Computed values

α-quartz SiO<sub>2</sub> (space group P3<sub>2</sub>21), pair made of interstitial oxygen and germanium on the silicon site, charge 0, atom: O with 1 O at 1.48 Å and 1 Ge at 1.77 Å, bonded to the defect's own O by PBEsol ΔSCF on r²SCAN geometries (remark: such values missed their lab check) -> core-level O 1s binding-energy shift (relative to the perfect crystal) 0.84 eV
amorphous-phase InGaZnO<sub>4</sub>, O atom (of a hydroxyl; neighbours Ga at 2.02 Å (which has 6 O), In at 2.23 Å (5 O), In at 2.48 Å (5 O); H at 0.981 Å; 0.98 Å from the defect) at interstitial H (charge +1; as a hydroxyl; nearest metals In at 2.3 Å, Ga at 2.4 Å, In at 2.5 Å, Ga at 2.6 Å and Ga at 2.9 Å) by r²SCAN ΔSCF (remark: a learned potential made the glass; without the cell's charged background, about 0.2 eV higher per unit of positive charge) -> core-level O 1s binding-energy shift (relative to its element's mean in the defect-free film) 1.30 eV